Calculated properties

When the reaction C4H12NSi* + NH3 → C4H14N2Si + H* at a full inhibitor layer of bis(dimethylamino)dimethylsilane (bound by SiMe2(NMe2)2 + H* → SiC4H12N* + C2H7N; 0.7 per nm²) on SiOCH, modeled as methylated amorphous SiO2 with 2.8 Si-CH3 and 1.4 OH per nm² (surface cell area 1.45 nm², p = 10 Pa) is calculated with transition-state theory on HSE06-D3(BJ)//r2SCAN+rVV10 (remark: r2SCAN+rVV10 missed its lab check on layers' densities and losses; one patch of a glass that a learned potential made; the slab may have a lower form), the lg(r_net / s⁻¹) per site, competing pathways excluded, T = 150 °C is -15.1, the lg(r_net / s⁻¹) per site, competing pathways excluded, T = 250 °C is -12.2, the lg(r_net / s⁻¹) per site, competing pathways excluded, T = 350 °C is -10.2 and the lg(r_net / s⁻¹) per site, competing pathways excluded, T = 450 °C is -8.8.

We ran transition-state theory on optB88-vdW//r2SCAN+rVV10 on the reaction N-H* + Ru(tmm)(CO)3 → N-Ru(CO)3(tmm·H)* (Ru(tmm)(CO)3 = tricarbonyl(trimethylenemethane)ruthenium) at a full inhibitor layer of HCOOH (bound by HCOOH + NH2* → CHO2* + NH3; 4.3 per nm²) on NH2/NH-terminated amorphous Si3N4 (4.3 NH2/nm², 4.3 NH/nm²) (surface cell area 1.16 nm², p = 10 Pa) (remark: not checked against measurements; from a constrained structure, not a true saddle; its edge-sharing tetrahedra may be unusually reactive; one patch of a glass that a learned potential made; the product can fall back, so it assumes a further step that takes 1 s; the slab has a lower form; the true top may be higher; with estimated vibrations) and found that its lg(r_net / s⁻¹) per site, competing pathways excluded, T = 150 °C is -9.4, its lg(r_net / s⁻¹) per site, competing pathways excluded, T = 250 °C is -10.1 and its lg(r_net / s⁻¹) per site, competing pathways excluded, T = 350 °C is -10.7.

We ran transition-state theory on rev-vdW-DF2//r2SCAN+rVV10 on the reaction Ru(EtCp)2 → C14H17Ru* + H* (by C-H scission; Ru(EtCp)2 = bis(ethylcyclopentadienyl)ruthenium) at a full inhibitor layer of 1,3-dimethylimidazol-2-ylidene (bound by IMe → C5H7N2* + ½ H2; 3.8 per nm²) on bare Ru(0001) (1.57 nm² cell, gas at 10 Pa) (remark: not checked against measurements; a higher saddle may lie on the way; assumes that the H is carried off; with estimated vibrations) and found that its lg(r_net / s⁻¹) per site, competing pathways excluded, T = 150 °C is -27.4, its lg(r_net / s⁻¹) per site, competing pathways excluded, T = 250 °C is -22.5 and its lg(r_net / s⁻¹) per site, competing pathways excluded, T = 350 °C is -19.1.

We ran transition-state theory on r2SCAN+rVV10 on the reaction [C6H6N]* + MoO2Cl2 → Cl* + [C6H6N]MoO2Cl at a full inhibitor layer of aniline (bound by aniline + OH* → C6H6N* + H2O; 4.5 per nm²) on amorphous Al2O3 with 7.2 OH per nm² (1.11 nm² cell, gas at 10 Pa) (remark: not checked against measurements; from a constrained structure, not a true saddle; one patch of a glass that a learned potential made; the constraint may raise the top; the slab has a lower form; with estimated vibrations) and found that its lg(r_net / s⁻¹) per site, competing pathways excluded, T = 250 °C is -11.2, its lg(r_net / s⁻¹) per site, competing pathways excluded, T = 400 °C is -8.8 and its lg(r_net / s⁻¹) per site, competing pathways excluded, T = 550 °C is -7.2.

When the reaction Hf(NMe2)4 → C8H23HfN4* + H* (by C-H scission; Hf(NMe2)4 = tetrakis(dimethylamido)hafnium) at a full inhibitor layer of ethanol (bound by EtOH → C2H5O* + ½ H2; 4.7 per nm²), less one molecule per cell, on clean (111) facet of Cu (surface cell area 1.48 nm², p = 10 Pa) is calculated with transition-state theory on r2SCAN+rVV10 (remark: not checked against measurements; assumes that the H is carried off; from a constrained structure, not a true saddle; the inhibitors move aside, over an unknown barrier; with estimated vibrations), the lg(r_net / s⁻¹) per site, competing pathways excluded, T = 150 °C is -10.5, the lg(r_net / s⁻¹) per site, competing pathways excluded, T = 250 °C is -9.5 and the lg(r_net / s⁻¹) per site, competing pathways excluded, T = 350 °C is -8.8.

We ran transition-state theory on optB88-vdW//r2SCAN+rVV10 on the reaction HfCl4 → HfCl3* + Cl* at a full inhibitor layer of 1-hexyne (bound by BuCCH → C6H9* + ½ H2; 5.4 per nm²) on clean (110) facet of W (surface cell area 1.48 nm², p = 10 Pa) (remark: not checked against measurements; from a constrained structure, not a true saddle; other bonds change too; the inhibitors move aside, over an unknown barrier; the product can fall back, so it assumes a further step that takes 1 s; the top may be a constrained point on the way into the layer; with estimated vibrations) and found that its lg(r_net / s⁻¹) per site, competing pathways excluded, T = 150 °C is -31.9, its lg(r_net / s⁻¹) per site, competing pathways excluded, T = 250 °C is -28.5 and its lg(r_net / s⁻¹) per site, competing pathways excluded, T = 350 °C is -26.1.

We ran transition-state theory on rev-vdW-DF2//r2SCAN+rVV10 on the reaction [C5H7O2]* + Ru(EtCp)2 → EtCp* + [C5H7O2]Ru(EtCp)* (Ru(EtCp)2 = bis(ethylcyclopentadienyl)ruthenium) at a full inhibitor layer of acetylacetone (enol) (bound by Hacac → C5H7O2* + ½ H2; 3.4 per nm²), less one molecule per cell, on TiN(100) (clean surface) (surface cell area 1.78 nm², p = 10 Pa) (remark: not checked against measurements; a structure isn't fully relaxed; from a constrained structure, not a true saddle; its electronic state is in doubt; the final products' energy is unknown; with estimated vibrations) and found that its lg(r_net / s⁻¹) per site, competing pathways excluded, T = 150 °C is -52.1, its lg(r_net / s⁻¹) per site, competing pathways excluded, T = 250 °C is -42.3 and its lg(r_net / s⁻¹) per site, competing pathways excluded, T = 350 °C is -35.6.

We ran transition-state theory on optB88-vdW//r2SCAN+rVV10 on the reaction Si-H* + B2H6 → Si-B2H5* + H2 on Si(100)-(2×1), with one H on each dimer atom (1.18 nm² cell, gas at 10 Pa) (remark: r2SCAN+rVV10 missed its lab check on sticking probabilities; a lower path may exist; other bonds change too) and found that its lg(r_net / s⁻¹) per site, competing pathways excluded, T = 150 °C is -12.3, its lg(r_net / s⁻¹) per site, competing pathways excluded, T = 250 °C is -9.5, its lg(r_net / s⁻¹) per site, competing pathways excluded, T = 350 °C is -7.6 and its lg(r_net / s⁻¹) per site, competing pathways excluded, T = 450 °C is -6.1.

When the reaction O-H* + HfCl4 → O-HfCl3* + HCl at a full inhibitor layer of aniline (bound by aniline + OH* → C6H6N* + H2O; 4.2 per nm²) on amorphous HfO2 with 6.7 OH per nm² (1.19 nm² cell, gas at 10 Pa) is calculated with transition-state theory on optB88-vdW//r2SCAN+rVV10 (remark: not checked against measurements; one patch of a glass that a learned potential made; with estimated vibrations), the lg(r_net / s⁻¹) per site, competing pathways excluded, T = 150 °C is -8.4, the lg(r_net / s⁻¹) per site, competing pathways excluded, T = 250 °C is -7.2 and the lg(r_net / s⁻¹) per site, competing pathways excluded, T = 350 °C is -6.4.